* the reactant complex of the gas-phase ligand exchange BBr(CH3)2 + Al(CH3)3 → B(CH3)3 + Al(CH3)2Br, singlet: ωB97M-V//ωB97X-D3(BJ) (remark: not checked against measurements) enthalpy at 298 K relative to the separated reactants -31.5 kJ/mol
* bare Mo(110), band of the antisymmetric N-C stretch of CH3 bonded to N (mixed with the rock of CH3 bonded to N; one mode per cell) at the reacting site after the step SiMe3(NMe2) → SiMe3* + NMe2*, 1.1 nm² cell: r2SCAN+rVV10 (remark: not checked against measurements; the product may have lower forms) infrared intensity (per cell, field normal to the surface) 0.0 km/mol
* rutile SnO2 [P42/mnm], Al on Sn's site next to Al on Sn's site, charge -1, spin 1/2, about Cs symmetry, nucleus: Sn with 6 O at 2.04 to 2.21 Å, 2.21 Å from the atom with the most spin: PBEsol on HSE06 geometries net spin on the atom (in its Voronoi cell) -0.006 electrons
* zinc-blende SiGe, silver replacing silicon, spin-1/2 center in the ordered alloy, 0 charge state, symmetry close to Cs: PBEsol on HSE06 geometries (remark: not the lowest state that a search found; not HSE06's ground state; may be spin-contaminated; sensitive to the k-mesh) net spin on all the Ag atoms 0.11 electrons, net spin on all the Ge atoms 0.56 electrons, net spin on all the Si atoms 0.32 electrons
* zinc-blende BP, lanthanum replacing boron, defect charge +1, spin moment 1 μ<sub>B</sub>, off-site La configuration, n<sub>def</sub> = 1×10²⁰ cm⁻³, scattering by free carriers excluded: HSE06 (partly with r2SCAN force constants) + T-matrix and Boltzmann transport (remark: the same calculation in r2SCAN missed its lab check on dopants that give free carriers; leaves out scattering by the defect's spin or reorientation; rough, as its electronic state depends on the k-points) lattice thermal conductivity at 300 K (with only the defect's mass change) 142 W/(m K), lattice thermal conductivity at 300 K (with only the defect's force-constant change) 140 W/(m K)
* O vacancy near the HfO<sub>2</sub>/Ga-terminated GaAs(001) interface, 0.4 Å into the amorphous HfO2 from interface 2, the lower cation-terminated (001) face of GaAs against HfO2, at a site bonded to 2 Ga + 1 Hf: HISS (remark: one site in one model; a lower structure may be missing; the same calculation in HSE06 missed its lab check) transition level above valence band of GaAs (+2/0) 0.28 eV
* monoclinic HfO<sub>2</sub> [P2<sub>1</sub>/c, No. 14], silicon replacing hafnium complexed with an oxygen vacancy, 3-coordinate O site, mean O–Hf bond length 2.08 Å, spin-only moments 1 μB (charge -1) and 0 μB (charge -2): DFT (r2SCAN) mass-weighted displacement ΔQ between the charge states (-1/-2) 2.49 amu^½ Å, largest displacement of an atom between the charge states (-1/-2) 0.14 Å
* Si<sub>2</sub>N<sub>2</sub>O glass, reaction Si-N + HCl → Si-Cl + H-N of one molecule with one Si-N bond, at one Si–N bond (1.72 Å) chosen for its low-lying transition state, where the attacked Si has 1 O and 3 N neighbors and the leaving N has 3 Si, at 87° and 122° to the bond: r2SCAN on r2SCAN+rVV10 geometries (remark: the same calculation in r2SCAN+rVV10 missed its lab check on reaction energies; a learned potential made the glass; the attacked bond doesn't fully break) reaction energy (from the free gas and the empty glass, negative if favourable) 0.49 eV
* m-ZrO<sub>2</sub> (space group P21/c) with substitutional Al at 6.25% of cation sites and H at 3.12% of anion sites, fully relaxed Zr<sub>30</sub>Al<sub>2</sub>O<sub>62</sub>H<sub>2</sub> supercell, one special quasi-random structure: hybrid DFT (HSE06) (remark: not checked against measurements) theoretical band gap (counting any defect levels) 4.99 eV
* elementary step HCOOH* ⟶ CHOH* + O* on a Ru(10-15) surface precovered with 4-isopropyltoluene at 0.6 nm⁻², 1.69 nm² cell, cymene: p-cymene: harmonic transition-state theory on RPBE//rev-vdW-DF2 (remark: the barrier may be far too high, as the path may not begin at the reactant's lowest pose; the search may have missed a lower arrangement of the layer) log10 of the backward rate constant in s⁻¹ (300 °C, per site at unit coverages) -1.8
* α-cristobalite SiO2(101) with 4.9 single silanols per nm², etch step (*NH)Si(CH3)3 + HCl(g) → *NH2 + SiCl(CH3)3(g) (HCl breaking the last Si-N back bond), 1.63 nm² cell: HSE06-D3(BJ)//r2SCAN+rVV10 (remark: not checked against measurements; a proton is already shared or passed in the adsorbed state) adsorption energy before reaction (negative if bound) -0.94 eV
* SiO<sub>2</sub> on the (001) surface of Si<sub>0.5</sub>Ge<sub>0.5</sub> constrained in plane to the silicon lattice, Si atom (bonded to 3 O at 1.64 to 1.66 Å and 1 Si at 2.51 Å; 1.3 Å from the defect's centre; 3.7 Å into the amorphous SiO2 from the interface) at an O vacancy (charge 0; 4.5 Å into the amorphous SiO2 from the interface) in a stack: HSE06 ΔSCF (remark: atoms' shifts narrowly missed their lab check; one small model of the interface; the alloy is an ordered stand-in; the frozen core made Si's shifts 12% too large in test molecules) core-level Si 2p binding-energy shift (relative to the same atom without the defect) -0.56 eV